Calculated properties

RuCpEt(CO)2 adsorbed on Si(100)-(2×1), with one OH and one H on each dimer, and every OH on the same side of the row (coverage 0.85 per nm², intact) was studied in RPBE-D3//r2SCAN+rVV10 (remark: not checked against measurements), where its adsorbate binding energy Eb (more negative = stronger binding) equals -0.60 eV.

Within ωB97M-V//r2SCAN+rVV10, trimethylsiloxy-functionalized α-cristobalite SiO₂(101) (2.4 OSiMe3 and 2.4 OH per nm²) with adsorbed COS (0.61 intact molecules per nm²) (remark: not checked against measurements; one of several forms of this termination; at best metastable, as a reacted form is lower in r2SCAN+rVV10) is found to have an adsorbate binding energy Eb (more negative = stronger binding) of -0.37 eV.

BCl₃ on bare alpha-Al₂O₃(0001) (0.73 intact molecules per nm²) was studied in RPBE-D3//r2SCAN+rVV10 (remark: not checked against measurements; at best metastable, as a reacted form is lower in r2SCAN+rVV10; a bond of the surface opens), where its adsorbate binding energy Eb (more negative = stronger binding) equals -1.80 eV.

MoF6 adsorbed on hydroxylated monoclinic HfO2(-111), with 2.3 terminal OH and 2.3 bridging OH per nm² (coverage 0.76 per nm², intact) was studied in RPA+rSE@PBEsol//r2SCAN+rVV10 (remark: not checked against measurements; partly dissociated, with a bond stretched by over 18%), where its adsorbate binding energy Eb (more negative = stronger binding) equals -2.44 eV.

Within rev-vdW-DF2, SiF₄ on Si-precovered Mo(321) (16.2 Si/nm²) (supercell area of 1.11 nm²) (remark: this method missed its lab check on clean surfaces) is found to have an adsorption energy ΔE_ads (exothermic negative) of -0.24 eV and an adsorption energy difference from the bare surface (positive if weaker) of 0.03 eV.